* Ti2MoRuN4 (titanium molybdenum ruthenium nitride) in No. 187: WC density of states within about 0.2 eV of the Fermi level 0.541 states/eV per atom